First-principles data

compound & theory & remark & stretched Ir-P bond length in the TS geometry (bond breaking) [Å] & magnitude of the TS imaginary frequency with the slab atoms held fixed [1/cm] & total net Bader charge of the adsorbed species in the TS geometry [e] & change in forward activation energy on including zero-point energy [eV] \\
\hline
IrH(PF$_3$)$_2$* decomposition to IrH(PF$_3$)* + PF$_3$* on an Si-terminated IrSi(011) slab with axes labelled so that b < a < c & rev-vdW-DF2 & - & 3.12 & 73 & -0.64 & -0.03 \\
the reaction IrH(PF3)4* → IrH(PF3)3* + PF3* on Al/Ir-terminated IrAl(110) & rev-vdW-DF2 & a lower path, on which other bonds change too, may exist & 2.81 & 35 & -0.19 & -0.05 \\